Calculated properties

compound & space group & system & functional & remark & result & observed \\
\hline
Sn$_3$Ba$_8$GeP$_8$ & No. 1 & - & r2SCAN & - & directionally averaged hole effective mass (harmonic mean) 0.599 m_e & - \\
wurtzite GaAs & - & - & PBEsol & - & directionally averaged hole effective mass (harmonic mean) 0.072 m_e; 50th-percentile optical transition energy 3.541 eV & GaAs (phase not stated): hole mass = 0.082 m_e (smallest effective mass) \\
Al$_7$P$_2$As$_3$Sb$_2$ & No. 8 & - & r2SCAN & - & directionally averaged hole effective mass (harmonic mean) 0.311 m_e & - \\
C$_7$H$_5$BrO$_2$ & No. 4 & - & r2SCAN & doubtful & directionally averaged hole effective mass (harmonic mean) 2.496 m_e & - \\
Pt$_3$SnS$_8$ & No. 12 & - & r2SCAN+D3(BJ) & - & directionally averaged hole effective mass (harmonic mean) 1.097 m_e & - \\
YbRbO$_2$ & No. 166 & - & HSE06 & doubtful & directionally averaged hole effective mass (harmonic mean) 0.959 m_e & - \\
C$_4$H$_8$N$_3$O$_4$As & No. 1 & - & N12 & doubtful & directionally averaged hole effective mass (harmonic mean) 5.672 m_e & - \\
HfCuLa$_3$Se$_7$ & No. 173 & - & r2SCAN & - & directionally averaged hole effective mass (harmonic mean) 1.114 m_e & - \\
C$_{18}$H$_{12}$N$_4$ & No. 2 & - & r2SCAN+D3(BJ) & doubtful: the cell isn't fully relaxed & directionally averaged hole effective mass (harmonic mean) 0.777 m_e & - \\
CI$_3$F & No. 62 & - & rVV10 & doubtful & directionally averaged hole effective mass (harmonic mean) 1.055 m_e & - \\
PbAgSeF & No. 129 & - & vdW-DF3-opt1 & - & directionally averaged hole effective mass (harmonic mean) 0.525 m_e; polycrystalline shear modulus in the Voigt-Reuss-Hill approximation 24.43 GPa; polycrystalline Young's modulus (Hill) 65.24 GPa; elastic modulus C$_{11}$ 105.1 GPa; elastic modulus C$_{12}$ 55.07 GPa & - \\
C$_8$H$_{18}$N$_2$Te$_4$ & No. 12 & (100) biaxial strain, ε = -0.75% & r2SCAN+D3(BJ) & - & directionally averaged hole effective mass (harmonic mean) 1.068 m_e & - \\
Hf$_2$CN$_4$ & No. 164 & (0001) biaxial strain, ε = +3% & SCAN+rVV10 & doubtful & directionally averaged hole effective mass (harmonic mean) 1.028 m_e & - \\
YTeF & No. 194 & - & TASK & - & directionally averaged hole effective mass (harmonic mean) 0.358 m_e & - \\
Ag$_4$Ge$_2$S$_4$TeSe & No. 8 & (001) biaxial strain, ε = -1% & AM05 & - & directionally averaged hole effective mass (harmonic mean) 0.770 m_e & - \\
Mo$_2$WSe$_6$ & No. 187 & (0001) biaxial strain, ε = -3% & r2SCAN & - & directionally averaged hole effective mass (harmonic mean) 0.732 m_e & - \\